Simulation summary

BaSi$_3$ (#194) by GGA-PBE -> magnetic moment 0.00 μB per atom